When a two-dimensional (2D) nanosheet of Hf3SSe5 in Cm (2 layers) is calculated with PBE+D3(BJ), the electron affinity is 5.0 eV.
When CN3Nb4 in Pm-3m is calculated with PBE, the volume is 11 Å³ per atom.
When neutral Al on the Cu site in Al4AuCu in I422 (24-atom cell, from the pure elements) is calculated with PBEsol, the defect formation energy is 0.5 eV.
When substitutional C on the N site (site 4 of 4) in AlGa3N4 in P3m1 (1 in 16) is calculated with PBE (remark: doubtful: it includes the strain energy of another functional's geometry), the substitution energy is 3.3 eV.
When the (001) surface of Ta2NbC3 in I4/mmm (20.2 Å film) is calculated with PET-OMAD-S (machine-learned potential), the surface energy is 1.5 J/m².
We ran PBE on Cd2SeTe in P3m1 and found that its volume is 33 Å³ per atom.
We ran LDA on CNTi2 in Pmmm and found that its density of states within about 0.4 eV of the Fermi level is 0.317 states/eV per atom.
When the (100) surface of TiNiGe2 in Pmn21 (9.7 Å film) is calculated with PBEsol, the surface energy is 1.3 J/m².
We ran PBEsol on substitutional vanadium on the Mo site (site 1 of 2) in MoN in P6_3/mmc (1 in 16) and found that its density of states within about 0.4 eV of the Fermi level is 0.408 states/eV per atom.
We ran PBE on the (001) rock-salt OSr surface in Fm-3m (13.0 Å film) and found that its electron affinity is 1.2 eV. In the lab, OSr (Fm-3m) shows an electron affinity of 1 eV.
When the (010) N3NbTiZr surface in Imm2 (8.8 Å film) is calculated with PBE, the density of states within about 0.2 eV of the Fermi level is 0.481 states/eV per atom.
When zinc-blende AlP in F-43m is calculated with PBEsol, the volume is 20 Å³ per atom.
When the (11-20) surface of NiFe in P-6m2 (4.9 Å film) is calculated with PBEsol, the surface energy is 2.6 J/m².
When AlAsIn2N2 in Pm is calculated with PBE, the density of states within about 0.4 eV of the Fermi level is 0.114 states/eV per atom.
When the (010) surface of PdAuIn4Sb4 in C222 (5.9 Å film) is calculated with LDA (remark: doubtful), the density of states within about 0.2 eV of the Fermi level is 0.559 states/eV per atom.
When the (110) Co3Fe surface in Pmmm (8.0 Å film) is calculated with PBE, the work function is 3.9 eV.
When S3Se5Sn4 in P1 is calculated with r2SCAN, the volume is 31 Å³ per atom.
We ran PBEsol on substitutional O on the N site in GaN2Sc in P-4m2 (25% O) and found that its calculated widest gap near the Fermi level is 1.765 eV and its calculated gap between filled and empty levels is 0.000 eV.
We ran LDA on MoNTi in I4_1md and found that its calculated band gap is 0.0 eV.
We ran r2SCAN+SOC on the (010) Al4TiW surface in Amm2 (7.7 Å film) and found that its work function is 4.4 eV.
When HfSnGe2O8 in C222 is calculated with PBE, the static permittivity is 14.
We ran PBE on neutral B on the Al site in AlBP2 in R3m (28-atom cell, from the pure elements) (remark: doubtful: it includes the strain energy of another functional's geometry) and found that its defect formation energy is 0.0 eV.
When neutral Al on the As site (site 2 of 2) in Al4As3Sb in P-42m (under +1.5% of biaxial strain in the (001) plane, 64-atom cell, from the pure elements) is calculated with PBE (remark: doubtful: it includes the strain energy of another functional's geometry), the defect formation energy is 3.2 eV.
When the (010) Al3AsP2 surface in Imm2 (11.8 Å film) is calculated with HSE06@PBE, the electron affinity is 4.2 eV.
When As2Ga3P in I-4m2 is calculated with HSE06@PBE, the calculated smallest direct gap is 1.710 eV.
When substitutional O on the H site in H4Li4Rh in I4/m (1 in 16) is calculated with PBE (remark: doubtful: it includes the strain energy of another functional's geometry), the substitution energy is -3.6 eV.
We ran PBEsol on a two-dimensional (2D) nanosheet of rhombohedral BN (2 layers) (remark: doubtful) and found that its electron affinity is 1.6 eV. Experiment gives BN (cubic, F-43m) an electron affinity of -0.3 eV.
We ran PBE on MoW2C3 in R32 and found that its energy of formation is -0.2 eV per atom.
When substitutional C on the As site (next to 2 Al, 2 Ga and 2 Sc) in Al2As4GaSc in I4/mmm (1 in 16) is calculated with LAK (remark: doubtful: it includes the strain energy of another functional's geometry), the substitution energy is 1.1 eV.
When the (11-20) AlB2-type B2Hf surface in P6/mmm (9.4 Å film) is calculated with PBEsol, the surface energy is 4.0 J/m².
We ran PBEsol on substitutional Zn on the Al site (site 3 of 3) in Al3Zr in C2/m (1 in 24) and found that its density of states within about 0.4 eV of the Fermi level is 0.262 states/eV per atom.
We ran PET-OMat-S (machine-learned potential) on substitutional Pt on the Ni site in Ni2Zr in Fd-3m (1 in 16) and found that its substitution energy is -1.0 eV.